Relaxed structures from a DFT study of Mo on Al's site in Al2O3 (R-3c)

They can include metastable forms and reference structures, such as a clean host or a free molecule. Learned potentials proposed many of the starting structures, and made any amorphous part.

A periodic cell (Al75MoO114, charge +1, net moment 2 μB), relaxed in HSE06:
190
Lattice="4.7596 10.9917 -4.3321 7.1393 -9.6178 -4.3321 -11.8989 -1.374 -4.3321" pbc="T T T"
Al 0.003 0.002 -11.089
Al 0.008 -2.757 -10.601
Al -2.376 1.386 -10.601
Al 2.381 1.373 -10.59
O -0.924 -4.126 -9.754
O -3.111 -2.866 -9.762
O -0.722 -1.262 -9.762
O -3.306 0.005 -9.762
O -0.724 1.262 -9.754
O -0.924 4.121 -9.751
O -3.114 -5.384 -9.749
O 1.651 -2.861 -9.749
O 4.033 -1.262 -9.747
O 1.46 -0.005 -9.749
O 6.218 0 -9.75
O 4.03 1.261 -9.746
O -3.107 2.86 -9.749
O 1.651 2.854 -9.746
O -3.111 5.382 -9.75
Al -2.38 -1.374 -9.02
Al -4.769 -5.499 -8.908
Al 0.003 -5.498 -8.91
Al 2.388 -1.381 -8.908
Al 7.137 -1.376 -8.91
Al 4.76 2.745 -8.903
Al -4.757 2.758 -8.908
Al 0 2.752 -8.91
Al -2.395 6.867 -8.905
Al -4.759 -8.242 -8.423
Al -2.386 -4.153 -8.449
Al 2.391 -4.128 -8.433
Al -4.783 0.022 -8.449
Al 0.031 0.009 -8.449
Al 4.758 0 -8.423
Al 9.519 0 -8.428
Al -2.38 4.134 -8.433
Al 2.379 4.103 -8.421
Al -4.76 8.246 -8.422
O -3.837 -9.616 -7.583
O -6.41 -8.355 -7.584
O -1.656 -8.355 -7.579
O -4.031 -6.755 -7.58
O 0.725 -6.759 -7.579
O -6.216 -5.494 -7.585
O -1.458 -5.496 -7.58
O 3.306 -5.497 -7.583
O 0.743 -4.251 -7.589
O -4.028 -4.229 -7.578
O 5.49 -4.232 -7.584
O -1.606 -2.658 -7.629
O -6.432 -2.64 -7.589
O 3.107 -2.637 -7.585
O 7.867 -2.635 -7.586
O -3.878 -1.402 -7.629
O 0.917 -1.374 -7.578
O 5.681 -1.374 -7.584
O 10.442 -1.374 -7.585
O -6.411 -0.111 -7.58
O -1.655 -0.063 -7.628
O 3.107 -0.114 -7.58
O 7.869 -0.112 -7.585
O -4.028 1.481 -7.578
O 0.729 1.485 -7.58
O 5.487 1.485 -7.583
O 10.247 1.486 -7.585
O -6.214 2.747 -7.58
O 3.304 2.743 -7.579
O 8.063 2.748 -7.586
O -1.45 2.768 -7.589
O -4.029 4.009 -7.585
O 0.732 4.007 -7.579
O 5.488 4.008 -7.579
O -6.41 5.607 -7.584
O -1.652 5.611 -7.583
O 3.112 5.598 -7.579
O -3.839 6.87 -7.584
O 0.923 6.86 -7.568
O -6.411 8.131 -7.586
O -1.66 8.133 -7.579
O -4.033 9.731 -7.579
Al 9.52 -2.752 -6.757
Al 7.136 1.375 -6.757
Al -7.14 -6.868 -6.745
Al -2.382 -6.873 -6.736
Al 2.376 -6.864 -6.734
Al -4.829 -2.789 -6.746
Al 0.07 -2.787 -6.745
Al 4.758 -2.75 -6.745
Al -7.141 1.378 -6.736
Al 2.384 1.373 -6.736
Al -2.381 1.454 -6.745
Al -4.757 5.495 -6.745
Al -0.003 5.49 -6.734
Al 4.763 5.489 -6.732
Al -2.387 9.618 -6.732
Al -4.758 -5.508 -6.256
Al -0.002 -5.51 -6.258
Al 4.76 -5.496 -6.257
Al -7.15 -1.365 -6.258
Mo -2.38 -1.375 -6.251
Al 2.39 -1.367 -6.256
Al 7.127 -1.377 -6.269
Al -9.521 2.747 -6.258
Al 4.76 2.75 -6.258
Al -4.771 2.753 -6.256
Al 0.013 2.753 -6.258
Al -2.379 6.87 -6.257
Al 7.14 6.87 -6.257
Al 2.379 -9.614 -6.243
Al 2.377 6.867 -6.243
O 4.033 -9.731 -5.418
O 1.649 -8.132 -5.41
O 6.411 -8.132 -5.417
O -0.924 -6.873 -5.412
O 3.836 -6.868 -5.416
O -3.108 -5.622 -5.41
O 1.648 -5.61 -5.415
O 6.41 -5.609 -5.415
O -5.507 -4.021 -5.418
O -0.725 -3.999 -5.424
O 4.034 -4.012 -5.418
O -3.337 -2.838 -5.374
O 1.477 -2.759 -5.418
O -8.062 -2.744 -5.415
O 6.216 -2.747 -5.417
O -10.246 -1.484 -5.41
O -5.48 -1.494 -5.424
O -0.632 -1.471 -5.373
O 4.032 -1.487 -5.419
O -7.869 0.115 -5.412
O 1.663 0.119 -5.41
O 6.408 0.116 -5.422
O -3.168 0.188 -5.373
O -10.442 1.376 -5.414
O -5.694 1.381 -5.41
O -0.933 1.372 -5.424
O 3.843 1.377 -5.414
O -7.873 2.639 -5.414
O 1.655 2.636 -5.412
O 6.414 2.641 -5.417
O -3.108 2.658 -5.418
O -5.488 4.235 -5.419
O -0.725 4.232 -5.415
O 4.033 4.234 -5.414
O -3.302 5.499 -5.418
O 1.459 5.493 -5.411
O 6.217 5.497 -5.415
O -0.729 6.756 -5.416
O 4.031 6.758 -5.417
O 1.651 8.357 -5.418
O 6.413 8.356 -5.416
O 3.836 9.617 -5.418
Al 4.759 -8.241 -4.578
Al 2.39 -4.134 -4.573
Al -9.521 0.001 -4.571
Al 4.756 -0.002 -4.578
Al -2.375 4.136 -4.573
Al 2.382 4.123 -4.571
Al 4.762 8.243 -4.578
Al -2.358 -4.176 -4.538
Al -4.816 0.009 -4.538
Al 0.036 0.045 -4.538
Al 2.378 -6.872 -4.09
Al -4.781 -2.768 -4.065
Al 0.029 -2.756 -4.064
Al 4.749 -2.755 -4.101
Al -7.155 1.384 -4.089
Al -2.386 1.403 -4.065
Al 2.396 1.383 -4.089
Al 0.003 5.495 -4.09
Al 4.761 5.494 -4.091
O 3.109 -5.386 -3.251
O -1.646 -2.859 -3.26
O 3.106 -2.862 -3.25
O -4.032 -1.267 -3.26
O -1.46 0.003 -3.259
O 3.11 5.383 -3.251
O 0.926 -4.13 -3.246
O 0.737 -1.256 -3.235
O -6.226 0.002 -3.247
O 3.303 0.004 -3.247
O -4.04 1.266 -3.235
O 0.735 1.27 -3.247
O -1.646 2.867 -3.246
O 3.112 2.864 -3.247
O 0.925 4.123 -3.247
Al -2.38 -1.374 -2.402
Al 2.387 -1.374 -2.402
Al 0.004 2.754 -2.4
Al 0.004 -0.002 -1.91

A periodic cell (Al75MoO114, net moment 3 μB), relaxed in HSE06:
190
Lattice="4.7596 10.9917 -4.3321 7.1393 -9.6178 -4.3321 -11.8989 -1.374 -4.3321" pbc="T T T"
Al 0 0.001 -11.087
Al 0.002 -2.753 -10.599
Al -2.377 1.378 -10.598
Al 2.381 1.372 -10.592
O -3.113 -5.387 -9.752
O -0.92 -4.137 -9.771
O -3.107 -2.866 -9.77
O 1.649 -2.859 -9.751
O -0.724 -1.258 -9.77
O -3.309 0.001 -9.77
O 1.462 -0.003 -9.752
O 6.217 0.002 -9.752
O -0.717 1.271 -9.771
O -3.108 2.858 -9.751
O -0.926 4.12 -9.751
O 4.032 -1.26 -9.75
O 4.031 1.262 -9.749
O 1.652 2.852 -9.748
O -3.116 5.377 -9.748
Al -2.38 -1.374 -8.967
Al -4.765 -5.499 -8.906
Al 0.003 -5.496 -8.91
Al 2.385 -1.378 -8.906
Al 7.138 -1.375 -8.911
Al 4.759 2.746 -8.905
Al -4.759 2.754 -8.906
Al -0.001 2.75 -8.91
Al -2.398 6.864 -8.906
Al -4.759 -8.245 -8.426
Al -2.381 -4.148 -8.448
Al 2.386 -4.124 -8.429
Al -4.781 0.013 -8.448
Al 0.022 0.012 -8.448
Al 4.76 0 -8.426
Al 9.519 0 -8.435
Al -2.382 4.128 -8.429
Al 2.377 4.108 -8.424
Al -4.762 8.248 -8.423
O -1.582 -2.687 -7.662
O -3.916 -1.409 -7.662
O -1.642 -0.027 -7.662
O -3.835 -9.618 -7.587
O -6.412 -8.356 -7.587
O -1.654 -8.356 -7.581
O -4.033 -6.762 -7.582
O 0.725 -6.758 -7.58
O -6.219 -5.501 -7.589
O -1.458 -5.504 -7.585
O 3.305 -5.49 -7.578
O -4.032 -4.241 -7.587
O 0.742 -4.248 -7.586
O 5.492 -4.233 -7.583
O -6.429 -2.641 -7.586
O 3.114 -2.635 -7.589
O 7.868 -2.636 -7.588
O 0.929 -1.372 -7.587
O 5.682 -1.375 -7.587
O 10.442 -1.374 -7.592
O -6.417 -0.107 -7.585
O 3.112 -0.112 -7.582
O 7.868 -0.113 -7.592
O -4.036 1.49 -7.587
O 0.736 1.489 -7.585
O 5.487 1.488 -7.587
O 10.247 1.486 -7.592
O 3.304 2.745 -7.581
O 8.062 2.748 -7.588
O -6.219 2.751 -7.582
O -1.452 2.766 -7.586
O -4.034 4.014 -7.589
O 0.73 4.006 -7.58
O 5.487 4.01 -7.58
O -6.41 5.608 -7.587
O -1.657 5.607 -7.578
O 3.109 5.598 -7.581
O 0.915 6.85 -7.552
O -3.84 6.872 -7.583
O -6.411 8.132 -7.588
O -1.657 8.131 -7.579
O -4.03 9.731 -7.58
Al 9.521 -2.749 -6.755
Al 7.138 1.373 -6.754
Al -7.141 -6.871 -6.743
Al -2.383 -6.874 -6.738
Al 2.375 -6.86 -6.731
Al -4.802 -2.78 -6.738
Al 0.048 -2.769 -6.738
Al 4.761 -2.749 -6.743
Al -7.141 1.379 -6.738
Al -2.386 1.426 -6.738
Al 2.385 1.373 -6.738
Al -4.76 5.497 -6.743
Al -0.006 5.486 -6.731
Al 4.759 5.494 -6.738
Al -2.381 9.619 -6.737
Al 2.381 -9.61 -6.252
Al -4.762 -5.503 -6.256
Al -0.004 -5.502 -6.26
Al 4.761 -5.498 -6.259
Al -7.143 -1.368 -6.26
Mo -2.38 -1.374 -6.265
Al 2.387 -1.373 -6.256
Al 7.134 -1.374 -6.266
Al -9.522 2.747 -6.26
Al 0.007 2.747 -6.26
Al -4.764 2.754 -6.256
Al 4.76 2.75 -6.26
Al -2.379 6.872 -6.259
Al 2.372 6.867 -6.252
Al 7.137 6.869 -6.259
O 4.033 -9.73 -5.421
O 1.647 -8.132 -5.407
O 6.412 -8.134 -5.42
O -0.923 -6.874 -5.415
O 3.837 -6.866 -5.412
O -3.111 -5.631 -5.411
O 1.649 -5.613 -5.414
O 6.412 -5.61 -5.417
O -5.534 -4.035 -5.424
O -0.727 -4.01 -5.421
O 4.04 -4.014 -5.416
O -3.394 -2.887 -5.364
O 1.501 -2.775 -5.424
O -8.065 -2.744 -5.414
O 6.218 -2.747 -5.419
O -10.245 -1.483 -5.407
O -5.489 -1.488 -5.421
O -0.563 -1.496 -5.364
O 4.034 -1.488 -5.419
O -7.871 0.114 -5.415
O 1.672 0.121 -5.411
O 6.396 0.117 -5.439
O -3.183 0.26 -5.364
O -10.442 1.374 -5.416
O -5.7 1.387 -5.411
O -0.924 1.375 -5.421
O 3.843 1.379 -5.416
O -7.875 2.639 -5.416
O 1.655 2.637 -5.415
O 6.41 2.641 -5.42
O -3.107 2.687 -5.424
O -5.488 4.237 -5.419
O -0.723 4.234 -5.414
O 4.031 4.233 -5.416
O -3.304 5.506 -5.416
O 1.459 5.491 -5.407
O 6.214 5.495 -5.417
O -0.733 6.756 -5.412
O 4.029 6.757 -5.42
O 1.65 8.357 -5.421
O 6.414 8.353 -5.412
O 3.836 9.615 -5.421
Al 4.759 -8.243 -4.579
Al -2.373 -4.161 -4.553
Al 2.394 -4.135 -4.574
Al -9.52 0.001 -4.573
Al -4.796 0.013 -4.553
Al 0.03 0.025 -4.553
Al 4.758 -0.003 -4.578
Al -2.376 4.14 -4.574
Al 2.381 4.121 -4.573
Al 4.761 8.243 -4.579
Al 2.377 -6.874 -4.091
Al -4.771 -2.773 -4.077
Al 4.755 -2.753 -4.097
Al 0.027 -2.745 -4.077
Al -7.15 1.383 -4.092
Al -2.396 1.396 -4.077
Al 2.393 1.379 -4.092
Al 0.004 5.495 -4.091
Al 4.759 5.496 -4.094
O 3.108 -5.388 -3.251
O -1.65 -2.863 -3.26
O -4.034 -1.261 -3.26
O -1.455 0.002 -3.26
O 3.107 5.382 -3.255
O 0.926 -4.127 -3.247
O 3.112 -2.865 -3.246
O 0.749 -1.259 -3.219
O -6.225 0.004 -3.249
O 3.305 0.003 -3.248
O -4.044 1.278 -3.219
O 0.737 1.267 -3.249
O -1.649 2.865 -3.247
O 3.11 2.863 -3.249
O 0.923 4.12 -3.248
Al -2.38 -1.374 -2.42
Al 2.391 -1.375 -2.399
Al 0.002 2.748 -2.405
Al 0.006 -0.006 -1.92

A periodic cell (Al75MoO114, charge -1, net moment 2 μB), relaxed in HSE06:
190
Lattice="4.7596 10.9917 -4.3321 7.1393 -9.6178 -4.3321 -11.8989 -1.374 -4.3321" pbc="T T T"
O 0.843 1.371 -11.833
Al 0.001 0.007 -11.061
Al 2.38 1.374 -10.788
Al 0.011 -2.74 -10.593
Al -2.374 1.373 -10.585
O -3.106 -2.852 -9.752
O 1.658 -2.855 -9.753
O -0.732 -1.268 -9.752
O 6.224 0 -9.751
O -0.921 4.114 -9.753
O -3.108 -5.358 -9.749
O -0.915 -4.113 -9.745
O 4.053 -1.285 -9.708
O -3.3 -0.002 -9.746
O 1.447 0 -9.744
O -0.76 1.255 -9.708
O 4.036 1.253 -9.744
O -3.107 2.859 -9.745
O 1.657 2.869 -9.744
O -3.102 5.373 -9.748
Al -4.759 -5.516 -8.904
Al 0.012 -5.493 -8.887
Al -2.369 -1.373 -8.907
Al 2.379 -1.351 -8.928
Al 7.133 -1.366 -8.907
Al -4.749 2.749 -8.904
Al 0.021 2.737 -8.928
Al 4.74 2.735 -8.928
Al -2.383 6.858 -8.887
Al -4.709 -8.31 -8.388
Al -2.37 -4.125 -8.425
Al 2.378 -4.11 -8.428
Al -4.742 -0.002 -8.436
Al 0.013 0.003 -8.432
Al 4.751 0.01 -8.432
Al 9.517 0.01 -8.425
Al -2.369 4.118 -8.428
Al 2.376 4.109 -8.432
Al -4.727 8.321 -8.388
O -6.416 -8.356 -7.577
O -4.03 -6.762 -7.598
O 0.731 -6.753 -7.577
O -6.214 -5.505 -7.584
O -1.453 -5.479 -7.57
O 3.289 -5.486 -7.579
O -4.016 -4.249 -7.585
O 0.732 -4.23 -7.581
O 5.483 -4.227 -7.587
O -6.337 -2.678 -7.593
O -1.653 -2.639 -7.587
O 3.108 -2.64 -7.577
O 7.866 -2.624 -7.584
O -3.826 -1.378 -7.584
O 0.916 -1.392 -7.597
O 5.686 -1.366 -7.577
O 10.448 -1.354 -7.585
O -6.387 -0.126 -7.604
O -1.646 -0.119 -7.577
O 3.104 -0.118 -7.578
O 7.872 -0.113 -7.587
O -4.022 1.487 -7.587
O 0.726 1.493 -7.578
O 5.507 1.489 -7.597
O 10.231 1.481 -7.57
O 3.31 2.747 -7.578
O 8.058 2.749 -7.582
O -6.182 2.775 -7.585
O -1.46 2.75 -7.577
O -4.016 4.017 -7.579
O 0.717 4.025 -7.597
O 5.492 4.012 -7.577
O -6.404 5.614 -7.584
O -1.649 5.604 -7.582
O 3.1 5.607 -7.577
O -3.833 6.865 -7.577
O 0.922 6.873 -7.587
O -6.407 8.135 -7.598
O -1.638 8.12 -7.57
O -1.614 -8.285 -7.5
O -3.988 9.662 -7.5
Al -7.134 -6.881 -6.743
Al -2.374 -6.874 -6.729
Al 2.368 -6.869 -6.743
Al -4.717 -2.774 -6.741
Al -0.005 -2.751 -6.747
Al 4.762 -2.743 -6.745
Al 9.521 -2.698 -6.741
Al -7.048 1.399 -6.735
Al -2.377 1.37 -6.745
Al 2.38 1.374 -6.749
Al 7.145 1.371 -6.747
Al -4.753 5.506 -6.743
Al 0 5.502 -6.747
Al 4.755 5.495 -6.745
Al -2.386 9.615 -6.729
Al 2.368 -9.613 -6.261
Al -4.757 -5.509 -6.261
Al -0.003 -5.5 -6.252
Al 4.731 -5.488 -6.255
Al -7.072 -1.457 -6.272
Al -2.386 -1.372 -6.265
Al 2.376 -1.398 -6.281
Al 7.141 -1.381 -6.265
Al -9.48 2.847 -6.272
Al -4.739 2.769 -6.255
Al -0.019 2.764 -6.281
Al 4.783 2.756 -6.281
Al 7.147 6.842 -6.255
Al -2.382 6.875 -6.252
Al 2.385 6.875 -6.265
Al -9.519 0 -5.836
O 1.581 0.048 -5.472
O -7.799 0.099 -5.489
O 3.928 1.345 -5.472
O -10.465 1.44 -5.489
O 1.631 2.729 -5.472
O 4.019 -9.728 -5.413
O 1.644 -8.129 -5.421
O 6.388 -8.13 -5.387
O 3.825 -6.87 -5.416
O -0.913 -6.839 -5.376
O -3.112 -5.602 -5.419
O 1.65 -5.608 -5.413
O 6.389 -5.6 -5.428
O -5.484 -4.021 -5.413
O -0.731 -4.011 -5.414
O 4.026 -4.012 -5.414
O -8.051 -2.769 -5.387
O -3.296 -2.754 -5.42
O 1.454 -2.762 -5.419
O 6.222 -2.76 -5.423
O -5.466 -1.499 -5.417
O -0.75 -1.503 -5.424
O 4.038 -1.499 -5.42
O -3.121 0.114 -5.423
O 6.437 0.102 -5.424
O -5.664 1.389 -5.428
O -0.937 1.374 -5.42
O -3.107 2.641 -5.414
O 6.425 2.64 -5.419
O -7.855 2.655 -5.387
O -5.482 4.244 -5.416
O -0.738 4.244 -5.419
O 4.039 4.246 -5.42
O -3.301 5.497 -5.413
O 1.454 5.523 -5.424
O 6.221 5.492 -5.414
O -0.728 6.761 -5.414
O 4.039 6.768 -5.423
O 6.415 8.333 -5.428
O 1.643 8.354 -5.42
O 3.815 9.605 -5.417
Al 4.752 -8.235 -4.555
Al -2.384 -4.131 -4.575
Al 2.376 -4.131 -4.572
Al -4.776 0.01 -4.572
Al -0.045 -0.024 -4.586
Al 4.803 -0.027 -4.586
Al -2.386 4.13 -4.572
Al 2.382 4.173 -4.586
Al 4.777 8.254 -4.572
Al 2.371 -6.877 -4.096
Al -4.767 -2.755 -4.092
Al -0.01 -2.763 -4.104
Al 4.769 -2.763 -4.096
Al -7.222 1.363 -4.056
Al -2.397 1.373 -4.096
Al -0.007 5.512 -4.104
Al 4.768 5.511 -4.096
Mo 2.38 1.374 -4.04
O 0.919 -4.13 -3.255
O -1.66 -2.868 -3.252
O 3.115 -2.903 -3.253
O -4.051 -1.267 -3.253
O 0.705 -1.275 -3.272
O -6.221 0.001 -3.266
O -1.53 -0.042 -3.261
O -4.04 1.264 -3.252
O -1.692 2.876 -3.253
O 0.923 4.149 -3.272
O 3.108 5.468 -3.261
O 3.107 -5.4 -3.247
O 3.426 -0.203 -3.201
O 0.492 1.257 -3.201
O 3.223 3.068 -3.201
Al 2.356 -1.465 -2.403
Al -2.424 -1.398 -2.409
Al -0.067 2.815 -2.403
Al -0.105 -0.016 -1.94
O 1.606 -0.166 -1.157

A periodic cell (Al75MoO114, charge -2, net moment 1 μB), relaxed in HSE06:
190
Lattice="4.7596 10.9917 -4.3321 7.1393 -9.6178 -4.3321 -11.8989 -1.374 -4.3321" pbc="T T T"
Al -0.003 -0.002 -11.095
Al -0.005 -2.751 -10.593
Al -2.368 1.368 -10.588
Al 2.386 1.375 -10.598
O -3.117 -5.393 -9.753
O -0.909 -4.167 -9.809
O -3.092 -2.867 -9.784
O 1.65 -2.862 -9.75
O -0.709 -1.253 -9.8
O -3.316 0.006 -9.792
O 1.485 -0.005 -9.761
O -0.676 1.304 -9.836
O 1.66 2.854 -9.752
O 4.033 -1.26 -9.747
O 6.214 0.005 -9.744
O 4.031 1.264 -9.748
O -3.104 2.854 -9.747
O -0.925 4.125 -9.747
O -3.125 5.367 -9.739
Al -4.761 -5.493 -8.892
Al 0.003 -5.494 -8.909
Al -2.361 -1.35 -8.868
Al 2.391 -1.383 -8.898
Al 7.139 -1.375 -8.904
Al -0.003 2.749 -8.911
Al -4.757 2.752 -8.893
Al 4.755 2.751 -8.903
Al -2.404 6.854 -8.901
Al -2.381 -4.146 -8.453
Al -4.789 0.019 -8.463
Al 0.06 0.015 -8.473
Al -4.759 -8.244 -8.424
Al 2.377 -4.121 -8.414
Al 4.764 0.002 -8.421
Al 9.52 -0.001 -8.448
Al -2.376 4.107 -8.408
Al 2.374 4.122 -8.426
Al -4.76 8.246 -8.425
O -4.029 -1.426 -7.79
O -1.563 0.078 -7.819
O -1.53 -2.758 -7.744
O -3.823 -9.622 -7.602
O -6.414 -8.35 -7.593
O -1.65 -8.357 -7.583
O -4.033 -6.767 -7.58
O 0.727 -6.757 -7.577
O -6.22 -5.505 -7.585
O -1.458 -5.52 -7.594
O 3.303 -5.478 -7.56
O -4.031 -4.248 -7.581
O 0.741 -4.245 -7.578
O 5.494 -4.23 -7.575
O -6.428 -2.638 -7.572
O 3.124 -2.636 -7.587
O 7.868 -2.638 -7.587
O 0.949 -1.371 -7.592
O 5.683 -1.378 -7.589
O 10.446 -1.376 -7.606
O -6.434 -0.097 -7.597
O 3.122 -0.109 -7.58
O 7.868 -0.113 -7.601
O -4.048 1.492 -7.586
O 0.763 1.499 -7.601
O 5.486 1.499 -7.594
O 10.248 1.488 -7.607
O -6.224 2.753 -7.579
O -1.453 2.753 -7.576
O 3.305 2.753 -7.581
O 8.061 2.752 -7.591
O -4.037 4.014 -7.585
O 0.728 4.008 -7.58
O 5.486 4.018 -7.575
O -6.406 5.607 -7.591
O -1.667 5.596 -7.56
O 3.108 5.599 -7.578
O -3.844 6.868 -7.578
O -6.404 8.131 -7.598
O -1.662 8.124 -7.567
O -4.024 9.728 -7.581
O 0.903 6.835 -7.513
Al 7.144 1.372 -6.756
Al -7.135 -6.872 -6.73
Al -2.384 -6.871 -6.736
Al 2.372 -6.852 -6.719
Al -4.702 -2.708 -6.715
Al -0.028 -2.73 -6.73
Al 4.765 -2.743 -6.73
Al 9.522 -2.741 -6.75
Al -2.383 1.268 -6.741
Al -7.141 1.377 -6.736
Al 2.386 1.375 -6.736
Al -4.763 5.49 -6.733
Al -0.01 5.477 -6.721
Al 4.754 5.5 -6.737
Al -2.377 9.617 -6.735
Mo -2.406 -1.336 -6.378
Al 2.383 -9.604 -6.253
Al -0.001 -5.489 -6.265
Al 4.765 -5.495 -6.253
Al -7.133 -1.383 -6.267
Al 2.372 -1.384 -6.25
Al -9.523 2.749 -6.261
Al -0.019 2.734 -6.27
Al 4.76 2.752 -6.261
Al -2.38 6.871 -6.255
Al 2.364 6.865 -6.262
Al 7.136 6.865 -6.256
Al -4.764 -5.473 -6.243
Al 7.149 -1.361 -6.25
Al -4.736 2.736 -6.242
O 6.357 0.131 -5.49
O 4.034 -9.728 -5.418
O 1.642 -8.129 -5.395
O 6.414 -8.131 -5.418
O -0.918 -6.872 -5.417
O 3.84 -6.857 -5.4
O -3.107 -5.636 -5.408
O 1.653 -5.615 -5.406
O 6.416 -5.607 -5.413
O -5.568 -4.053 -5.408
O -0.717 -4.029 -5.41
O 4.052 -4.013 -5.406
O 1.525 -2.79 -5.418
O -8.075 -2.748 -5.407
O 6.223 -2.74 -5.413
O -10.246 -1.482 -5.407
O -5.514 -1.487 -5.406
O 4.031 -1.489 -5.415
O -7.874 0.108 -5.419
O 1.673 0.124 -5.412
O -10.44 1.374 -5.418
O -5.712 1.386 -5.405
O -0.92 1.374 -5.419
O 3.838 1.384 -5.417
O -7.879 2.635 -5.416
O 1.646 2.639 -5.417
O -3.107 2.718 -5.404
O 6.405 2.653 -5.424
O -5.484 4.232 -5.415
O -0.721 4.236 -5.405
O 4.028 4.232 -5.415
O -3.307 5.513 -5.406
O 1.46 5.487 -5.397
O 6.213 5.492 -5.414
O -0.738 6.754 -5.399
O 4.027 6.753 -5.417
O 6.414 8.347 -5.409
O 1.648 8.356 -5.418
O 3.837 9.614 -5.424
O -3.448 -2.936 -5.312
O -0.519 -1.521 -5.347
O -3.222 0.323 -5.296
Al 4.759 -8.242 -4.576
Al -2.371 -4.123 -4.578
Al 2.401 -4.132 -4.57
Al -9.517 -0.001 -4.578
Al -4.785 -0.011 -4.558
Al -0.002 0.002 -4.582
Al 4.76 -0.003 -4.576
Al -2.378 4.144 -4.569
Al 2.377 4.116 -4.573
Al 4.759 8.243 -4.579
Al 2.377 -6.872 -4.086
Al -4.768 -2.793 -4.077
Al 0.028 -2.738 -4.089
Al 4.768 -2.741 -4.077
Al -7.142 1.38 -4.094
Al -2.421 1.403 -4.082
Al 2.38 1.371 -4.095
Al 0.005 5.496 -4.086
Al 4.757 5.494 -4.09
O 3.103 2.86 -3.25
O 3.101 5.378 -3.259
O 3.11 -5.388 -3.244
O 0.93 -4.125 -3.24
O -1.648 -2.874 -3.246
O 3.119 -2.868 -3.234
O -4.055 -1.263 -3.235
O 0.757 -1.262 -3.203
O -6.231 0.006 -3.242
O -1.452 0.01 -3.248
O 3.298 0 -3.249
O -4.054 1.295 -3.175
O 0.733 1.266 -3.249
O -1.652 2.869 -3.237
O 0.919 4.117 -3.244
Al -2.385 -1.375 -2.451
Al 2.39 -1.376 -2.396
Al -0.001 2.743 -2.406
Al 0.003 -0.009 -1.935
